Simulation summary

Task: estimate the HSE result for an unsaturated bond on a Si atom bonded to three other Si atoms, close to the interface of HfO2 on Si(001) (0.6 Å into the Si from interface 1, the upper (001) face of Si against HfO2, total charge 0, reaction: Si-H + HF → Si-F + H2) (remark: one path at one site in one model; an end point may not be fully relaxed; more than one step, with one saddle converged; not checked against measurements).
Answer: forward barrier height 1.34 eV

Q: What does r2SCAN+rVV10 give for a Ga dangling bond back-bonded to three N atoms near the interface of SiO2 on the polar faces of Al0.25Ga0.75N (0.6 Å into the Al0.25Ga0.75N from interface 1, the metal face, (0001), of Al0.25Ga0.75N against SiO2, total charge 0, reaction: among the atoms of Ga• + HF, a step that breaks F-H and forms Al-F and O-H) (remark: one path at one site in one model; a more direct path may be much lower; an end point may not be fully relaxed; a doubtful saddle; no saddle lies above both ends; the climb out of an intermediate well exceeds this barrier; more than one step, with one saddle converged; not checked against measurements)?
A: The forward barrier height is 0.00 eV.

Task: estimate the HSE result for an O vacancy near the interface of SiO2 on the polar faces of 4H-SiC (3.1 Å into the amorphous SiO2 from interface 1, the Si face, (0001), of 4H-SiC against SiO2, total charge 0, reaction: Si-Si + a free H atom → Si• + H-Si, or a bridge of H) (remark: one path at one site in one model; the reactants have a lower arrangement; not checked against measurements).
Answer: forward barrier height 0.82 eV and ΔE = E_final − E_initial -1.23 eV

Q: What does r²SCAN give for an O monovacancy near the interface of Al2O3-capped, As-terminated GaAs(001) (2.2 Å into the amorphous Al2O3 from interface 1, the upper As-terminated (001) face of GaAs against Al2O3, total charge +1, reaction: H in the O vacancy → the vacancy + H on a nearby anion) (remark: one path at one site in one model; more than one step, with one saddle converged; not checked against measurements)?
A: The forward barrier height is 2.01 eV and the activation energy for the reverse reaction, Ea,r is 0.37 eV.

Task: estimate the r2SCAN+rVV10 result for O vacancy near the amorphous HfO2/amorphous In3GaZn2O8 interface (2.0 Å into the amorphous In3GaZn2O8 from interface 2, total charge 0, reaction: the O vacancy + H2 → 2 H on its cations) (remark: one path at one site in one model; only one step of a longer route, starting from an intermediate; not checked against measurements).
Answer: forward barrier height 0.62 eV, activation energy for the reverse reaction, Ea,r 0.78 eV and ΔE = E_final − E_initial -0.15 eV

Q: What does HSE give for an O vacancy near the interface of amorphous Al2O3 on ZnO(11-20) (3.8 Å into the ZnO from interface 1, total charge +2, reaction: H in the O vacancy + H on a nearby anion → the vacancy + H2) (remark: one path at one site in one model; not checked against measurements)?
A: The forward barrier height is 2.23 eV, the activation energy for the reverse reaction, Ea,r is 0.54 eV and the ΔE = E_final − E_initial is 1.69 eV.

Q: What does r²SCAN give for a Ga dangling bond (backed by three N) near the interface of HfO2 on GaN(0001) (0.7 Å into the GaN from interface 1, the Ga face, (0001), of GaN against HfO2, total charge 0, reaction: Ga-H + H′2 → Ga-H′ + HH′) (remark: one path at one site in one model; not checked against measurements)?
A: The forward barrier height is 1.51 eV, the activation energy for the reverse reaction, Ea,r is 1.51 eV and the ΔE = E_final − E_initial is 0.00 eV.

Task: estimate the r2SCAN+rVV10 result for a regular Si-Si bond near the SiO2/Si(001) interface (model 2) (1.9 Å into the Si from interface 1, total charge 0, reaction: Si-Si + HCl → Si-Cl + H-Si) (remark: one path at one site in one model; not checked against measurements).
Answer: forward barrier height 0.80 eV, activation energy for the reverse reaction, Ea,r 1.33 eV and ΔE = E_final − E_initial -0.53 eV

Task: estimate the r²SCAN result for a Si₂Ge≡Si• centre near the HfO2/SiO2/Si0.5Ge0.5(001) interface, Si0.5Ge0.5 pseudomorphically strained to Si (0.6 Å into the Si0.5Ge0.5 from interface 4, the lower (001) face of Si0.5Ge0.5 against SiO2, total charge +1, reaction: Si-H + H on an anion → bare Si + H2) (remark: one path at one site in one model; the reactants have a lower arrangement; the same calculation in HSE06 missed its lab check).
Answer: forward barrier height 1.09 eV

Q: What does LC-ωPBE give for a Ge dangling bond (back-bonds to two Ge and one Si) near the interface of SiO2 on strain-relaxed Si0.25Ge0.75(001) (0.5 Å into the Si0.25Ge0.75 from interface 2, total charge 0, reaction: Ge• + NH3 → Ge-NH2 + H) (remark: one path at one site in one model; the bonds that change differ from those named; the released atom ends up bonded, not free; an end point may not be fully relaxed; the reactants have a lower arrangement; not checked against measurements)?
A: The forward barrier height is 0.81 eV and the ΔE = E_final − E_initial is 0.07 eV.

Q: What does HISS give for an O vacancy near the interface of SiO2 on Si0.75Ge0.25(110) strained to Si (0.1 Å into the Si0.75Ge0.25 from interface 1, total charge +1, reaction: Si-H-Si → Si-Si + H on a nearby anion) (remark: one path at one site in one model; not checked against measurements)?
A: The forward barrier height is 2.12 eV.

Task: estimate the RPBE result for a dangling bond on an As atom bonded to two Ga atoms and one In atom close to the In0.5Ga0.5As(110)/Al2O3 interface (1.0 Å into the In0.5Ga0.5As from interface 1, the upper (110) face of In0.5Ga0.5As against Al2O3, total charge 0, reaction: As• + H2O → As-OH + H) (remark: one path at one site in one model; the released atom ends up bonded, not free; an end point may not be fully relaxed; more than one step, with one saddle converged; the path dips below its start; not checked against measurements).
Answer: forward barrier height 1.06 eV

Q: What does r²SCAN give for a regular Si-N bond near the interface of Si3N4 on Si(001) (1.8 Å into the amorphous Si3N4 from interface 1, total charge 0, reaction: among the atoms of Si-N + H2O, a step that breaks Si-N and O-H and forms Si-O and N-H) (remark: one path at one site in one model; a more direct path may be much lower; not checked against measurements)?
A: The forward barrier height is 1.28 eV and the activation energy for the reverse reaction, Ea,r is 1.50 eV.

Task: estimate the r2SCAN+rVV10 result for an O vacancy near the interface of amorphous SiO2 on single-layer MoS2 (8.0 Å into the amorphous SiO2 from interface 1, total charge 0, reaction: Si-Si + H2 → Si-H + H-Si) (remark: one path at one site in one model; may include a change elsewhere in the stack; not checked against measurements).
Answer: forward barrier height 2.11 eV, activation energy for the reverse reaction, Ea,r 3.03 eV and ΔE = E_final − E_initial -0.92 eV

Task: estimate the r2SCAN+rVV10 result for a Ge dangling bond back-bonded to three O atoms near the GeO2/Ge(001) interface (3.7 Å into the amorphous GeO2 from interface 2, total charge 0, reaction: Ge• + H2O → Ge-OH + H) (remark: one path at one site in one model; the released atom ends up bonded, not free; the reactants have a lower arrangement; not checked against measurements).
Answer: forward barrier height 1.64 eV and ΔE = E_final − E_initial 0.08 eV

Task: estimate the HISS result for •Si≡(Ge,O,Si) dangling bond near the interface of the HfO2/SiO2/Si0.75Ge0.25(001) stack with the Si0.75Ge0.25 strained to Si (0.6 Å into the Si0.75Ge0.25 from interface 1, the upper (001) face of Si0.75Ge0.25 against SiO2, total charge 0, reaction: Si-F → bare Si + F in a nearby bond) (remark: one path at one site in one model; more than one step, with one saddle converged; a lower spin state wasn't relaxed; not checked against measurements).
Answer: forward barrier height 3.19 eV and activation energy for the reverse reaction, Ea,r 0.71 eV

Q: What does RPBE give for O vacancy near the amorphous Hf0.5Zr0.5O2/amorphous SiO2 interface (1.9 Å into the amorphous SiO2 from interface 1, total charge 0, reaction: Si-Si + H2 → Si-H + H-Si) (remark: one path at one site in one model; may include a change elsewhere in the stack; not checked against measurements)?
A: The forward barrier height is 2.59 eV, the activation energy for the reverse reaction, Ea,r is 1.79 eV and the ΔE = E_final − E_initial is 0.79 eV.

Q: What does RPBE give for an In dangling bond (back-bonded to two P and one O) near the Al2O3/In-terminated InP(001) interface (0.5 Å into the InP from interface 1, the upper cation-terminated (001) face of InP against Al2O3, total charge 0, reaction: In-H → bare In + H on a nearby anion) (remark: one path at one site in one model; not checked against measurements)?
A: The forward barrier height is 0.87 eV, the activation energy for the reverse reaction, Ea,r is 0.37 eV and the ΔE = E_final − E_initial is 0.50 eV.